Simulation summary

When the reaction O-H* + SbBr3 → O-SbBr2* + HBr (first ligand exchange) on α-cristobalite SiO₂(101) with single silanols (one OH per surface Si) at 4.9 per nm² (surface supercell of 1.63 nm²) is calculated with ωB97M-V//r2SCAN+rVV10 (remark: not checked against measurements), the adsorption energy prior to reaction, negative for binding is -0.72 eV, the reaction energy after desorption of the gaseous product, relative to the separated reactants is 0.27 eV, the reaction energy at the most stable site found, from separated reactants to separated products is 0.02 eV, the energy of reaction from isolated reactants to adsorbed products, before any product desorbs is -0.22 eV and the ΔE_des of the gaseous product is 0.49 eV. When vacant O site near the boundary between Al₂SiO₅ and GaN(0001) (3.3 Å into a-Al₂SiO₅, interface 1 = Ga-face (0001) GaN in contact with Al₂SiO₅, site bonded to 2 Al + 1 Si) is calculated with DFT-r2SCAN (remark: one site in one model; one charge is only metastable; includes a wider rearrangement of the stack; not converged with the cell's size; a lower structure may be missing; the same calculation in HSE06 missed its lab check), the Fermi level position above the GaN VBM where the stable charge state changes between +2 and +1 is 3.79 eV and the Fermi level position above the GaN VBM where the stable charge state changes between +2 and 0 is 2.53 eV. We ran binary-encounter-Bethe (BEB) theory on G0W0 levels//ωB97X-D3(BJ) on gaseous HfCl(OH)2 (name: chlorodihydroxohafnium) (remark: not checked against measurements) and found that its Maxwellian-averaged ionization rate coefficient at an electron temperature of 2 eV is 7.2e-16 m³/s, its Maxwellian-averaged ionization rate coefficient at an electron temperature of 3 eV is 4.1e-15 m³/s, its Maxwellian-averaged ionization rate coefficient at an electron temperature of 5 eV is 2.1e-14 m³/s and its Maxwellian-averaged ionization rate coefficient at an electron temperature of 10 eV is 9.5e-14 m³/s. We ran DD-PBE0 on HSE06 geometries on Mg_Si–B_Si in 4H-SiC [P6₃mc, no. 186] (4H polytype, charge +1, spin 1, on the quasi-cubic site of Si and the quasi-cubic site of Si, about C1 symmetry, nucleus: Si with 4 C at 1.85 to 1.88 Å, 1.85 Å from the atom with the most spin) (remark: the isotropic part lacks core polarization) and found that its A_iso(²⁹Si) is 12.6 MHz and its A_dip(²⁹Si) (A∥ = A_iso + 2A_dip) is 0.23 MHz. We ran PBE0-D3(BJ)/SMD//B3LYP-D4 with no outer waters on the complexation equilibrium [Sr(H₂O)₉]²⁺ + C₃H₂O₄²⁻ ⇌ [Sr(C₃H₂O₄)(H₂O)₇] + 2 H₂O in water (ligand, in any protonation state: malonate) (remark: the same calculation in ωB97M-V/SMD missed its lab check; the method's mean absolute error on like measurements is 10.0 log units) and found that its log K for binding at 25 °C is 7.5. When I_Te in 2H-MoTe₂ is calculated with r2SCAN+rVV10 with HSE06 band edges (remark: this method missed its lab check), the maximum stable charge state, q_max is 1 e and the lowest thermodynamically stable charge state is 0.00 e. We ran HSE06 ΔSCF on r2SCAN geometries on an In atom (with a share of the trapped electrons; neighbours O at 2.08, 2.15, 2.16 and 2.20 Å; nearest metal In at 2.96 Å; 2.75 Å from the defect) at an O vacancy (charge 0; the missing O was bonded to 3 In; nearest metals In at 2.1 Å, In at 2.2 Å, In at 2.8 Å, In at 3.6 Å and In at 3.6 Å) in amorphous In-Ga-Zn oxide (In:Ga:Zn = 10:1:1) (remark: not checked against measurements; a learned potential made the glass; it may ionize in a larger cell; includes a lasting rearrangement of the glass) and found that its In 3d chemical shift in binding energy, referenced to the average of all In sites in the defect-free film is -0.43 eV. When the step SiFN(CH₃)₂* → N(CH₃)₂* + SiF* on the tetragonal polymorph of MoSi₂, (110) facet, Mo/Si-terminated is calculated with RPBE//rev-vdW-DF2, the intrinsic activation energy of the surface step, from the adsorbed reactant is 0.91 eV. We ran PBEsol on r2SCAN+rVV10 geometries on a free-standing (110) slab of zinc blende (F-43m) ZnO, 10 cation layers thick (indexing cell 4.5 × 4.5 × 4.5 Å, surface cell 2×2, HF coverage per face: 3 per 58 Å²) (remark: not checked against measurements; sensitive to the arrangement of H) and found that its unsigned vacuum potential jump ΔV_vac between opposite faces is 0.00 eV. We ran DD-PBE0 on HSE06 geometries on V_Ga–Mn_Ga in Ga1 N1 (charge 0, spin 5/2, about Cs symmetry, nucleus: N with 1 Mn at 1.72 Å and 2 Ga at 1.95 Å, 1.72 Å from the atom with the most spin) (remark: may be spin-contaminated) and found that its isotropic hyperfine parameter A_iso of ¹⁴N is -4.15 MHz, its ¹⁴N anisotropic hyperfine constant b (A∥ = a + 2b) is -1.74 MHz, its ¹⁴N NQCC is -1.07 MHz and its integrated spin magnetization in the atom's Voronoi volume is -0.249 electrons. We ran r2SCAN+rVV10 on CO on chlorinated α-Al₂O₃(0001) exposing 5.1 terminal Cl and 5.1 bridging OH per 100 Å² (molecular adsorption, coverage 0.73 nm⁻²) (remark: not checked against measurements) and found that its E_ads (negative for stable adsorption) is -0.26 eV. When a Ga atom (bonded to 4 O at 1.82 to 1.88 Å) (the highest in coupling of 3 such) in a-In–Ga–Zn–O with cation ratio In:Ga:Zn = 1:4:1 (defect-free quenched configuration #3) is calculated with r2SCAN with semicore states (remark: such values missed their lab check; a learned potential made the glass), the ⁷¹Ga NMR quadrupolar coupling parameter C_Q is 23.3 MHz. We ran HSE06 ΔSCF on r2SCAN geometries on an O atom (of a hydroxyl; neighbours Ga at 1.88 Å (which has 4 O), Zn at 1.96 Å (4 O); H at 0.993 Å; 0.99 Å from the defect) at interstitial H (charge +1; as a hydroxyl; nearest metals Zn at 2.4 Å, Ga at 2.4 Å, Zn at 2.5 Å, Zn at 2.7 Å and Ga at 2.9 Å) in amorphous Ga-Zn-O with Ga:Zn = 1:2 (remark: a learned potential made the glass; without the cell's charged background, about 0.2 eV higher per unit of positive charge) and found that its O 1s chemical shift in binding energy, referenced to the average of all O sites in the defect-free film is 0.97 eV. We ran HSE06 on r2SCAN geometries on InGaZnO₄ in the R3m structure with 11.1% Sc occupancy of the Ga positions (dopant density 1.4×10²¹ cm⁻³) (Ga and Zn ordered into separate layers, periodic impurities in the neutral charge state, lattice vectors from r2SCAN before doping, SOC off) (remark: not checked against measurements) and found that its ratio of free-carrier concentration in the host bands to dopant concentration is 0.00, its calculated band gap of the pristine host is 2.995 eV and its calculated doped-supercell band gap (filled to empty bands, sampled k-points) is 3.118 eV. When Ta_Hf–C_O in polar orthorhombic HfO₂ [Pca2₁, no. 29] (charge 0, spin 1/2, on the O site with 3 Hf at a mean 2.10 Å, about C1 symmetry, nucleus: O with 3 Hf at 2.03 to 2.13 Å, 2.91 Å from the atom with the most spin) is calculated with r2SCAN on HSE06 geometries (remark: this charge is never the stable one; the electron may be partly the host's own; in a test radical the isotropic part was over 25% off the all-electron value), the ¹⁷O hyperfine coupling (Axx + Ayy + Azz)/3 is -9.50 MHz and the A_dip(¹⁷O) (A∥ = A_iso + 2A_dip) is -2.90 MHz. We ran ωB97M-V/SMD//B3LYP-D4 with 12 explicit outer waters and a learned potential's vibrations on the aqueous conversion of [Sn(C2H3O2)2(H2O)2] (seesaw, singlet, ligand bound by 2 carboxyl O) to [Sn(C2H3O2)2(H2O)] (pyramidal, with the ion at the apex, singlet, ligand bound by 3 carboxyl O) (balanced by liquid water; ligand, in any protonation state: acetate) (remark: not checked against measurements; unsure by about 10 kJ/mol) and found that its ΔG°(25 °C) is 11.0 kJ/mol. We ran PBEsol on rescaled r2SCAN geometries on the H-O interstitial pair in Nb [Im3̄m, no. 229] (108-site cell, d(H–O) = 3.74 Å, 1 host neighbor in common, CN(H–Nb) = 4, CN(O–Nb) = 6) (remark: not checked against measurements) and found that its binding energy of the complex (positive if association is favoured) is 0.012 eV. When Zn_Ga–Si_As in As1 Ga1 (charge -1, spin 1/2, about C3v symmetry, nucleus: As with 1 Zn at 2.43 Å and 3 Ga at 2.43 to 2.44 Å, 4.02 Å from the atom with the most spin, mean of 3 alike) is calculated with DFT-HSE06 (remark: the isotropic part lacks core polarization; in a test radical the isotropic part was over 25% off the all-electron value), the ⁷⁵As hyperfine principal component A1 (ordered by increasing magnitude) is 11.2 MHz, the ⁷⁵As A-tensor principal value (second largest in magnitude) is 13.0 MHz and the arsenic-75 hyperfine tensor eigenvalue with the largest absolute value is 51.8 MHz. When a Ga atom (bonded to 4 O; 3.74 Å from the defect) at an O vacancy with one H 2.6 Å away (charge -1; as H on metal; the missing O was bonded to 3 Ga; the metals nearest to the vacant site are Ga at 1.4 Å, Ga at 1.6 Å, Ga at 2.2 Å, Ga at 3.4 Å and Zn at 3.4 Å) in amorphous Ga-Zn-O with Ga:Zn = 2:1 is calculated with HSE06 on r2SCAN geometries (remark: such values missed their lab check; a learned potential made the glass; metals trap two of the electrons), the ⁷¹Ga NMR quadrupolar coupling parameter C_Q is 10.2 MHz. We ran HSE06 on r2SCAN geometries on an In atom (with a share of the trapped electrons; neighbours O at 2.05, 2.23, 2.31 and 2.41 Å; nearest metal In at 2.70 Å; 3.71 Å from the defect) at interstitial H (charge -1; as a hydroxyl; nearest metals Ga at 2.3 Å, Ga at 2.6 Å, In at 2.6 Å, In at 2.9 Å and Ga at 3.1 Å) in amorphous In-Ga-O with In:Ga = 1:1 (remark: such values missed their lab check, which had only other elements; a learned potential made the glass; metals trap two of the electrons, and in HSE06 such forms are almost never as stable as charge +1; includes a lasting rearrangement of the glass) and found that its ¹¹⁵In quadrupolar coupling constant C_Q is -474 MHz and its quadrupole asymmetry parameter η is 0.40. We ran DD-RSH-CAM on Feᵢ in ceria (CeO₂) [Fm3̄m, no. 225] (remark: a lower state may be missing; less sure for a partly filled d or f shell; r2SCAN misplaces the host's 4f levels; a charge may not be stable; this method missed its lab check) and found that its trap level Et − Ev (5+/4+) is 0.73 eV, its trap depth Ec − Et (5+/4+) is 4.40 eV, its trap level Et − Ev (4+/3+) is 0.91 eV and its trap depth Ec − Et (4+/3+) is 4.23 eV. We ran rev-vdW-DF2 on outward diffusion of P at the Pd(111) surface (1.7 P atoms/nm², from its most stable site 2.15 to 4.3 Å deep to that up to 2.15 Å deep) (remark: not checked against measurements) and found that its overall electronic energy barrier (w/o ZPVE) is 2.30 eV, its ZPE correction to Ea is -0.01 eV and its frequency factor at 300 °C is 5.8e+12 s⁻¹. We ran DFT-r2SCAN on As on Ge's site next to C on Ge's site in diamond-cubic Ge [Fd-3m] (net spin 0 μB at charge +1 and 1 μB at charge 0) (remark: a lower electronic state was found; the pair isn't bound at some charges; from an extrapolated curve; such values missed their lab check) and found that its energy released on relaxing charge state 0 from the equilibrium geometry of charge state +1 to its own is 0.33 eV and its Huang-Rhys parameter for charge state 0, from the relaxed geometry of charge state +1 is 26. When solid V(C8H11)2 (C8H11 has SMILES CC1(C)C=C[CH-]C=C1) (molecular crystal, space group P21/c, 4 formula units per primitive cell) is calculated with rev-vdW-DF2 (remark: this method missed its lab check on differences between like compounds; this functional's sublimation energies depend on the pseudopotentials), the static energy of sublimation ΔE_sub, phonons and molecular vibrations excluded is 95.9 kJ/mol, the sublimation enthalpy at 298 K, estimated as the static lattice energy magnitude minus 2RT is 91.0 kJ/mol, the crystal dissociation energy into unrelaxed monomers is 97.1 kJ/mol and the monomer relaxation energy E(optimized) − E(crystal geometry) is -1.2 kJ/mol. When a vacancy of Cd in zinc-blende CdTe [F-43m] (net spin 1 μB at charge -1 and 0 μB at charge -2) is calculated with DFT-HSE06 (remark: one charge is never the lowest (negative U)), the offset ΔQ of the potential energy curve minima for charge states -1 and -2 is 5.85 amu^½ Å and the ΔR_max between charge states -1 and -2 is 0.28 angstrom. We ran DFT-r2SCAN on an In atom (bonded to 6 O; 3.30 Å from the defect) at an O vacancy with one H 3.7 Å away (charge +1; as H on metal; the missing O was bonded to 3 In and 1 Zn; the metals nearest to the vacant site are Zn at 1.6 Å, In at 2.1 Å, In at 2.6 Å, Zn at 3.0 Å and In at 3.0 Å) in a-In–Ga–Zn–O with cation ratio In:Ga:Zn = 5:1:3 (remark: such values missed their lab check, which had only other elements; a learned potential made the glass) and found that its ¹¹⁵In quadrupolar coupling constant C_Q is -100 MHz and its quadrupole asymmetry parameter η is 0.84. When the reaction Cu(dmap)2* → Cu(CH3N(CH3)CH2CH(CH2)O)(dmap)* + H* on Al-terminated θ-CuAl2(001) precovered with 16.4 H per nm² (1.83 nm² cell, dmap: 1-dimethylamino-2-propoxide) is calculated with optB88-vdW//rev-vdW-DF2 (remark: the same calculation in rev-vdW-DF2 missed its lab check on clean surfaces' barriers; the surface itself rearranges; a bond is so stretched that an adsorbate may be little more than its pieces; the layer rearranges into a higher form than its reference, and a lower one may exist; an adsorbed state may be short-lived; it may split as it lands; the barrier may be far too high, as the path may not begin at the reactant's lowest pose; may include a further rebuilding of the surface), the intrinsic activation energy of the surface step, from the adsorbed reactant is 3.46 eV. When a free-standing (001) film of 6 cation layers cut from antipolar orthorhombic (Pbca) Hf0.5Zr0.5O2 (indexed on a 10.0 × 5.2 × 5.1 Å cell, Hf and Zr in alternate planes, with 2 H2O taken up on each face per 53 Å² cell) is calculated with LDA on r2SCAN+rVV10 geometries (remark: the same calculation in r2SCAN+rVV10 missed its lab check; the bare film is only metastable), the total-energy change on adsorption per H₂O added to the pristine slab (negative if stabilizing) is -2.527 eV. When V_Y in cubic Y₂O₃ (6-coordinate Y site, mean Y–O bond length 2.28 Å, spin-only moments 3 μB (charge +2) and 2 μB (charge +1)) is calculated with DFT-r2SCAN (remark: the spin is unsure; one charge would lose its carrier to a band; the host also self-traps holes; such energies were too low in their lab check), the vertical photoionisation energy for hole release from charge state +2 is 0.63 eV. When a top Cu atom (originally bonded to 3 Cl) carrying 1 I (the surface has 1 Cl fewer) on CuCl(110) (1.60 nm² cell) is calculated with r2SCAN+rVV10 (remark: the whole slab distorted, so it may not be the real surface), the Bader charge on Cu is 0.52 e, the displacement of the Cu atom toward the vacuum is 0.03 angstrom, the minimum Cu-surface bond length is 2.27 angstrom and the number of unbroken bonds between the Cu atom and the surface is 2. When one impact of a neutral 25 eV He atom on NH₂/NH-terminated amorphous Si₃N₄ after structural rearrangement (θ = 0° from the surface normal, impact parameter b = 1.12 Å (N, depth 4.2 Å) and 0.41 Å (Si, depth 5.2 Å), T_slab = 0 K, depth = 0 at the topmost host atom, negative above) is calculated with r2SCAN molecular dynamics (remark: the pseudopotentials make the closest collision's repulsion too low; one trajectory, not a mean; a learned potential made the glass), the projectile depth in the 54.3 fs snapshot is -1.18 angstrom. When the reaction SnI* + F* + HI(g) → SnI2* + HF(g) at a top Sn atom (originally bonded to 6 F) on SnF₄(001) (cell area 1.65 nm²) is calculated with rev-vdW-DF2//r2SCAN+rVV10 (remark: not checked against measurements; a state may be metastable), the energy change on ligand uptake is 0.50 eV.